Simulation summary

| Formula | Symmetry | Theory | Crystallographic density Dx [g/cc] | Formation energy ΔEcp relative to the most competing phases [meV/atom] | Atomization energy per atom [eV atom⁻¹] | Density of states at the Fermi energy [per eV per atom] |
|---|---|---|---|---|---|---|
| MnNi2 | Cmmm | r²SCAN | 8.30 | 39 | 4.37 | 0.54 |